DFT results

Calculations on a Mo atom occupying a W lattice site in WTeO6 in R-3 (+1% biaxial strain in the (0001) plane (indexed on the ordered cell), 1 in 4) with PBE0@PBE yield a calculated maximum gap around the Fermi energy of 3.537 eV and a calculated E_LUMO − E_HOMO of 3.537 eV.
Calculations on neutral interstitial Si in tetragonal SiS2 (30-atom supercell) with GGA-PBE yield a calculated maximum gap around the Fermi energy of 1.378 eV and a calculated E_LUMO − E_HOMO of 1.378 eV.
Calculations on an O atom occupying a N lattice site (site 2 of 2) in B3C6PN2 in P1 (substitution level 1/8) with r2SCAN+D4 (remark: doubtful) yield a calculated maximum gap around the Fermi energy of 0.818 eV.
With HSEsol, we obtain for a neutral S vacancy defect (next to 3 Hg and 1 Mg) in magnesium mercury sulfide MgHgS2 in R3m (28-atom supercell) a calculated maximum gap around the Fermi energy of 1.907 eV and a calculated E_LUMO − E_HOMO of 1.907 eV.